MgZnS2 (Pna21); DFT-r2SCAN; r2SCAN band gap without spin-orbit coupling: 3.49 eV
MgHgZn2S4 (I-42m); DFT-r2SCAN; r2SCAN band gap without spin-orbit coupling: 2.06 eV
trigonal H6 Li2 O6 Pt1 (P-3); DFT-r2SCAN; r2SCAN band gap without spin-orbit coupling: 3.10 eV
monoclinic Cl1 Ga1 I1 (C2/m); DFT-r2SCAN; r2SCAN band gap without spin-orbit coupling: 2.51 eV
trigonal F6 K1 Sn1 Tl1 (P-31c); DFT-r2SCAN; r2SCAN band gap without spin-orbit coupling: 4.85 eV
triclinic C26H22N6 (P-1); DFT-r2SCAN; r2SCAN band gap without spin-orbit coupling: 2.30 eV
tetragonal Ge1 P2 Sr1 (I-42d); DFT-r2SCAN; r2SCAN band gap without spin-orbit coupling: 0.96 eV
triclinic C16H13Br4N (P-1); DFT-r2SCAN; r2SCAN band gap without spin-orbit coupling: 2.74 eV
rhombohedral Ag1 Fr5 Sb2 (R-3m); DFT-r2SCAN; r2SCAN band gap without spin-orbit coupling: 0.76 eV
monoclinic O4 Sc4 Se4 Ti1 (C2/m); DFT-r2SCAN; r2SCAN band gap without spin-orbit coupling: 0.21 eV
monoclinic As1 Ba6 N1 Sb2 (P21/c); DFT-r2SCAN; r2SCAN band gap without spin-orbit coupling: 0.99 eV
triclinic Ag2 O7 S2 (P-1); DFT-r2SCAN; r2SCAN band gap without spin-orbit coupling: 2.76 eV